DFT results

rev-vdW-DF2 predicts that Bi substituting for Te (site 2 of 4) in WMoSe2Te2 (P3m1) (1 in 12) (remark: doubtful) has a net spin moment of the cell of 0.187 μB and a largest spin moment on one atom of 0.026 μB. r2SCAN meta-GGA gives the neutral Cu interstitial (Cu<sub>i</sub>) in CdZn<sub>5</sub>S<sub>5</sub>Se (#146) (24-atom simulation cell) (remark: doubtful) a net spin moment of the cell of 0.333 μB and a largest spin moment on one atom of 0.052 μB. HSE12 predicts that a neutral Ti antisite on the Mn site (TiMn) in Ti<sub>2</sub>MnTe<sub>6</sub> (#164) (36-atom simulation cell) has a net spin moment of the cell of 10.55 μB and a largest spin moment on one atom of 4.115 μB. GGA-PBEsol predicts that a vanadium-for-W substitution in MoWO<sub>6</sub> (#99) (1/4 substitution) (remark: doubtful) has a net spin moment of the cell of 0.104 μB and a largest spin moment on one atom of 0.009 μB. MS1 gives Ir substituting for In in zinc-blende InP (F-43m) (1 in 16) (remark: doubtful: the moment doesn't fit the electron count, so bands are partly filled on this k-mesh) a net spin moment of the cell of 0.667 μB and a largest spin moment on one atom of 0.242 μB. SOGGA predicts that a C-for-N substitution (CN) (next to 1 Ge and 3 Sc) in Sc<sub>6</sub>ZnGeN<sub>8</sub> (#111) (1/16 substitution) has a net spin moment of the cell of 0.998 μB and a largest spin moment on one atom of 0.328 μB. r²SCAN+rVV10 predicts that a Co-for-Ni substitution (CoNi) in NiBiAsO<sub>5</sub> (#2) (1/4 substitution) has a net spin moment of the cell of 9 μB and a largest spin moment on one atom of 2.629 μB. r2SCAN meta-GGA predicts that Mn substituting for W in 2H-WTe2 (P63/mmc) (1 in 8) has a net spin moment of the cell of 1 μB and a largest spin moment on one atom of 3.453 μB. GGA-PBEsol gives S substituting for Cl in Cs2NaYCl6 (Fm-3m) (1 in 24) a net spin moment of the cell of 1 μB and a largest spin moment on one atom of 0.665 μB. r2SCAN meta-GGA gives a Rh-for-Ti substitution (RhTi) in TiAu<sub>2</sub> (#139) (1/9 substitution) (remark: doubtful) a net spin moment of the cell of 4.511 μB. HSE06 hybrid DFT gives a Cu-for-Co substitution (CuCo) in Ir<sub>7</sub>Co (#225) (1/4 substitution) (remark: doubtful) a net spin moment of the cell of 10.47 μB. r2SCAN meta-GGA predicts that a Co-for-Ni substitution (CoNi) in MgNi<sub>2</sub> (#227) (1/16 substitution) (remark: doubtful) has a net spin moment of the cell of 5.445 μB. GGA-PBEsol predicts that a Co-for-Ni substitution (CoNi) in GdNiSb (#216) (1/8 substitution) (remark: doubtful) has a net spin moment of the cell of 56.78 μB and a largest spin moment on one atom of 6.819 μB. DFT-LDA predicts that a P-for-O substitution (PO) (site 2 of 4) in SrBi<sub>2</sub>O<sub>4</sub> (#12) (1/16 substitution) has a net spin moment of the cell of 1 μB and a largest spin moment on one atom of 0.320 μB. r²SCAN+D3(BJ) predicts that Hf substituting for V in tetragonal zircon BiVO4 (I41/amd) (25% Hf) (remark: doubtful) has a net spin moment of the cell of 0.259 μB and a largest spin moment on one atom of 0.034 μB. r²SCAN+rVV10 predicts that a neutral Cl interstitial in K3YCl6 (R-3) (30-atom cell) has a net spin moment of the cell of 1 μB and a largest spin moment on one atom of 0.429 μB. r2SCAN meta-GGA predicts that a Ni-for-Ga substitution (NiGa) in MnGaGe (#129) (1/8 substitution) (remark: doubtful) has a net spin moment of the cell of 17.85 μB. TASK predicts that a P-for-O substitution (PO) (site 1 of 4) in SrGa<sub>4</sub>O<sub>7</sub> (#15) (1/14 substitution) (remark: doubtful) has a net spin moment of the cell of 0.500 μB and a largest spin moment on one atom of 0.185 μB. GGA-PBEsol predicts that an Au-for-Co substitution (AuCo) in hexagonal MnCoGe (#194) (1/12 substitution) (remark: doubtful) has a net spin moment of the cell of 34.52 μB. HSE06 hybrid DFT predicts that a neutral vacancy on the In sublattice (VIn) (next to 4 P) in In<sub>3</sub>Ga<sub>4</sub>P<sub>3</sub>As<sub>4</sub> (#160) (42-atom simulation cell) (remark: doubtful) has a net spin moment of the cell of 1 μB. r²SCAN+D3(BJ) gives Sb substituting for Se (site 2 of 3) in Hg6SSe5 (C2) (1 in 15) a net spin moment of the cell of 1 μB and a largest spin moment on one atom of 0.286 μB. B3PW91 predicts that a neutral vacancy on the Sc sublattice (VSc) (site 2 of 4) in Sc<sub>5</sub>Al<sub>3</sub>N<sub>8</sub> (#81) (32-atom simulation cell) has a net spin moment of the cell of 1 μB and a largest spin moment on one atom of 0.151 μB. r2SCAN meta-GGA gives a N-for-O substitution (NO) in a sheet of TeO<sub>3</sub> (1/24 substitution) a net spin moment of the cell of 1 μB and a largest spin moment on one atom of 0.802 μB. r²SCAN+rVV10 gives a Mg-for-Na substitution (MgNa) (5-fold site) in Na<sub>2</sub>MnP<sub>2</sub>O<sub>7</sub> (#2) (1/8 substitution) a net spin moment of the cell of 19 μB and a largest spin moment on one atom of 4.419 μB.